Simulation summary

rhombohedral TiHfCN (R3m), (11-20) slab, 6.3 Å thick; PBE; E$_{vac}$ − E$_F$ 3.01 eV
hexagonal KAlGeO$_4$ (P6$_3$); PBE; formation energy from the elements -2.28 eV/atom
tetragonal lanthanum oxide iodide (P4/nmm), isolated sheet, N = 2 layers; PBE+D3(BJ); cleavage energy E$_{cl}$ 0.33 J/m^2
cubic copper diselenide, (001) slab, 6.0 Å thick; PBEsol; ⟨d$_{NN}$⟩ 2.411 Å; z$_{max}$ − z$_{min}$ of the slab's atomic positions 4.430 Å; min. internuclear distance 2.399 Å